First-principles data

Within HSE06 on r2SCAN geometries, a Zn atom (bonded to 4 O at 1.91 to 2.11 Å) in am-InGaZnO4 (pristine, quenched model 2) (remark: such values missed their lab check; a learned potential made the glass) is found to have a ⁶⁷Zn C_Q of -24.5 MHz.